Simulation summary

Crystal & Symmetry & System & Theory & Remark & Highest zone-center phonon frequency [cm-1] \\
\hline
CdY2Ag & P4/mmm & +2.4% biaxial strain in the (001) plane, other dimensions held & DFT-r2SCAN & without LO-TO splitting & 138 \\